formula, case, method, remark, result
polar orthorhombic (Pca21) HfO2 with Y on 6.25% of the cation sites and Nb on 6.25% of the cation sites, "stress-free, one quasi-random Hf28Y2Nb2O64 cell, single domain, axis 1 the long one and 3 along the polarization as counted from fluorite", DFT (LDA), not checked against measurements, piezoelectric constant e33 -1.51 C/m2; piezoelectric constant e31 -1.34 C/m2; piezoelectric constant e32 -1.39 C/m2; piezoelectric constant e15 -0.16 C/m2; piezoelectric constant e24 0.76 C/m2
gas-phase ion-pair formation e⁻ + AlCl(NMe2)2 → AlCl(NMe2)⁺ + NMe2⁻ + e⁻, -, r2SCAN-D4//ωB97X-D3(BJ), not checked against measurements, thermodynamic energy threshold E_thr at 0 K 10.41 eV
a shorted capacitor of wurtzite GaN (0001) between W-ended WN(0001) electrodes, "8 cation planes thick, NiAs-type WN strained to fit the film, single domain", LDA on r2SCAN+rVV10 geometries, "the same calculation in r2SCAN+rVV10 missed its lab check; an interface reacted; carriers spilled into the film in r2SCAN+rVV10, so barriers and fields reflect a pinned band edge, not the interface; includes any change in the interface's bonding", electron barrier with polarization pointing away from the electrode minus that with it pointing toward the electrode -0.52 eV
amorphous Al2O3 with 7.2 OH per nm², "reaction Mo(CO)6 → Mo(CO)5* + CO at a full inhibitor layer of (dimethylamino)dimethyl(octyl)silane (bound by SiMe2(nOct)(NMe2) + H* → SiC10H23* + C2H7N; 2.7 per nm²), less one molecule per cell,, 1.11 nm² cell, gas at 10 Pa", transition-state theory on ωB97M-V//r2SCAN+rVV10, not checked against measurements; an unconfirmed saddle; one patch of a glass that a learned potential made; the separated products may be too high; the slab has a lower form; with estimated vibrations, "log10 of the net rate per site in s⁻¹ at 150 °C, ignoring competing reactions -14.6; log10 of the net rate per site in s⁻¹ at 250 °C, ignoring competing reactions -11.9; log10 of the net rate per site in s⁻¹ at 350 °C, ignoring competing reactions -10.0"